Crystal & System & Theory & Remark & Shift of the onset of the O K-edge absorption (relative to the same atom without the defect) [eV] & Shift of the centroid of the O K-edge absorption (relative to the same atom without the defect) [eV] \\
\hline
amorphous InGaZnO4 (cooled at 3 K/ps) & O atom (of a hydroxyl; neighbours Zn at 1.97 Å (which has 4 O), Zn at 2.05 Å (4 O), In at 2.23 Å (6 O); H at 0.988 Å; 0.99 Å from the defect) at interstitial H (charge +1; as a hydroxyl; nearest metals In at 2.3 Å, Zn at 2.4 Å, Zn at 2.4 Å, Ga at 2.7 Å and In at 2.8 Å) & r2SCAN with a full core hole & such values missed their lab check; a learned potential made the glass; includes a lasting rearrangement of the glass & 2.13 & 0.90 \\